compound	symmetry	case	method	remark	result
hafnium zirconium selenide Hf5ZrSe8	P1, triclinic	uniaxial strain ε = -1% along [001]	WC	-	density of states N(E) averaged over approximately EF ± 0.4 eV 0.489 states/eV per atom
intermetallic Mo3Sn	Pm-3n, cubic	same cell size and shape as Cr3Sn	r2SCAN	-	density of states N(E) averaged over approximately EF ± 0.2 eV 0.370 states/eV per atom
intermetallic Sc4TiCd5	P4/mmm, tetragonal	(110) biaxial strain, ε∥ = +1%, ε⊥ = 0	HSE06	-	computed energy gap 0.00 eV
uranium iron silicide UFe4Si4	I4/m, tetragonal	-	r2SCAN	not the ground state	computed energy gap 0.00 eV
intermetallic Sr2Rh2Pd	Immm, orthorhombic	-	PET-OMat-S (machine-learned potential)	without LO-TO splitting	highest Γ-point phonon frequency 237 1/cm
intermetallic Cs3Rb3Bi2	P3m1, trigonal	-	vdW-DF2	doubtful: it includes the strain energy of another functional's geometry	formation enthalpy -0.53 eV/atom
RbICl6	R-3m, rhombohedral	-	AM05	-	V/N 32.8 Å^3/atom
TiNb2Si2C5	P3m1, trigonal	-	vdW-DF2	-	density of states N(E) averaged over approximately EF ± 0.2 eV 0.425 states/eV per atom
Y4PSe2O	P2/m, monoclinic	-	r2SCAN	-	V/N 21.1 Å^3/atom
intermetallic Mn3Co2PtRu2	Fmm2, orthorhombic	-	PBEsol	not the ground state	V/N 12.0 Å^3/atom
intermetallic Zr2IrCo	R-3m, rhombohedral	-	PBEsol	-	unit-cell edge length a 4.549 Å; lattice constant c 11.15 Å; D_calc 10.81 g/cm^3; nearest-neighbor distance averaged over all atoms 2.786 Å; minimum distance from Co to its nearest neighbors 2.786 Å; longest Co bond length in the first coordination shell 2.787 Å
silver manganese indium telluride AgMnInTe3	Cm, monoclinic	parallel spin alignment	r2SCAN	-	largest on-site spin moment 4.390 μ_B